With HSE, we obtain for a two-dimensional crystal of ordered Hf0.5Zr0.5S3 (remark: doubtful: it includes the strain energy of another functional's geometry) an energy of mixing from ZrS3 and HfS3 as such sheets of 1.326 meV/atom.